Computed values

Compound; Case; Method; Remark; Result
CH2C(O)CHC(O)O + O → CHC(O)CHC(O)O + OH reaction with all species adsorbed on Rh(100); -; optB88-vdW//rev-vdW-DF2; not checked against measurements; reaction energy at infinite separation of the adsorbed species 0.28 eV
fluorinated m-HfO2(-111), F areal density 18.3 × 10¹⁴ cm⁻²; ligand transfer F* + SiF2Cl2 → Cl* + SiF3Cl, which hands Cl to a top Hf atom (originally bonded to 5 F and 3 O), periodic surface cell, 1.31 nm² in area; RPBE//r2SCAN+rVV10; "not checked against measurements; other bonds change too; the product has a lower form; the starting site has a lower form; the surface is metastable, as it has a lower form"; "reaction energy ΔE = E(separated products) − E(separated reactants) 1.11 eV; desorption energy of the product molecule -0.18 eV"